Computed values

Calculations on a neutral Pd vacancy defect (Vac_Pd) in monoclinic SrPd₂Zn (space group No. 12) (vs. pure elements, 36 atoms/cell) with r2SCAN+SOC (remark: doubtful: it includes the strain energy of another functional's geometry) yield a formation energy E_f of 1.91 eV.
Calculations on neutral antisite Rh on the Ge sublattice (Rh_Ge) (site 1 of 3) in tetragonal MgLa₂Rh₃Ge₄ (space group No. 115) (vs. pure elements, 30 atoms/cell) with r2SCAN yield a formation energy E_f of 1.28 eV.
Calculations on a neutral In-on-Al antisite (site 1 of 2) in In4GaAl3Sb8 (space group Fmm2) (32-atom cell, from the pure elements) with HSE06 (remark: doubtful: it includes the strain energy of another functional's geometry) yield a formation energy E_f of 0.10 eV.
Calculations on a neutral V vacancy (3-fold site) in Ta2NbV3N6 (space group P-6) (36-atom cell, from the pure elements) with r2SCAN yield a formation energy E_f of 4.27 eV.
Calculations on a neutral Al vacancy defect (Vac_Al) (site 2 of 6) in rhombohedral GaAl₃As₄ (space group No. 160) (vs. pure elements, 48 atoms/cell) with WC (remark: doubtful: it includes the strain energy of another functional's geometry) yield a formation energy E_f of 3.94 eV.
Calculations on neutral antisite Cu on the Pt sublattice (Cu_Pt) (4-fold site) in tetragonal Ba₂Pt₃CuGe₄ (space group No. 115) (vs. pure elements, 30 atoms/cell) with r2SCAN yield a formation energy E_f of 1.12 eV.
Calculations on the neutral As self-interstitial (Asᵢ) in orthorhombic Sc₃CAs (space group No. 63) (vs. pure elements, 30 atoms/cell) with LDA (remark: doubtful: it includes the strain energy of another functional's geometry) yield a formation energy E_f of 0.42 eV.
With r2SCAN, we obtain for a neutral La vacancy defect (Vac_La) in orthorhombic LaMnO₃ (vs. pure elements, 40 atoms/cell) (remark: doubtful) a formation energy E_f of 7.51 eV.
Calculations on a neutral Zn vacancy defect (Vac_Zn) in orthorhombic Sn₂ZnO₃ (space group No. 31) (vs. pure elements, 24 atoms/cell) with rVV10 yield a formation energy E_f of 2.74 eV.
With PET-OMAD-S (machine-learned potential), we obtain for a neutral Rh vacancy defect (Vac_Rh) in rhombohedral MgRh₃Zn₂O₈ (space group No. 166) (vs. pure elements, 28 atoms/cell) a formation energy E_f of 3.03 eV.
Calculations on a neutral Al-on-Rh antisite in TiRh4Zn2Al (space group P4/mmm) (32-atom cell, from the pure elements) with PBEsol yield a formation energy E_f of 1.50 eV.
Calculations on a neutral Ta-on-Nb antisite (site 2 of 3) in TaNb6 (space group I4/mmm) (35-atom cell, Ta-rich) with r2SCAN yield a formation energy E_f of 0.00 eV.
With HSE06, we obtain for a neutral Br vacancy defect (Va_Br) (next to 3 V) in a sheet of V₂CdBr₆ (vs. pure elements, 27 atoms/cell) (remark: not the ground state; doubtful: it includes the strain energy of another functional's geometry) a formation energy E_f of 3.79 eV.
Calculations on neutral antisite Al on the Cu sublattice (Al_Cu) in triclinic Pt₄Cu₂Al₉ (space group No. 2) (vs. pure elements, 30 atoms/cell) with r2SCAN+SOC (remark: doubtful: it includes the strain energy of another functional's geometry) yield a formation energy E_f of 1.26 eV.
With PBEsol, we obtain for a neutral Co vacancy in Zr2Ir2CoNiAl2 (space group P-4m2) (32-atom cell, from the pure elements) a formation energy E_f of 0.18 eV.
Calculations on a neutral Al vacancy defect (Vac_Al) (site 2 of 2) in orthorhombic Ga₃Al₄As₇ (space group No. 44) (vs. pure elements, 28 atoms/cell) with PET-OMat-S (machine-learned potential) yield a formation energy E_f of 3.61 eV.